Computed values

1. fluorinated m-HfO2(001), 7.6 F nm⁻² in bridging sites, recoil ejection of HfF2 from the surface, 15.49 eV recoil along the outward surface normal applied to HfF2 as a unit, bridging ligands included, 4 Hf-O and 2 F-Hf surface bonds, Hf 1.13 Å beneath the topmost atom, 1.06 nm² supercell, T = 0 K, single MD trajectory, fragment taken as the kicked atoms with any ligands carried along, less any that detached: r²SCAN molecular dynamics (remark: may be off, as the trajectory didn't conserve energy well) restoring force acting on the outgoing fragment, t = 15.17 fs 6.52 eV/Å, restoring force acting on the outgoing fragment, t = 31.34 fs 5.21 eV/Å, restoring force acting on the outgoing fragment, t = 49.08 fs 4.27 eV/Å, restoring force acting on the outgoing fragment, t = 70.08 fs 5.18 eV/Å, restoring force acting on the outgoing fragment, t = 94.08 fs 3.88 eV/Å, restoring force acting on the outgoing fragment, t = 127.39 fs 3.16 eV/Å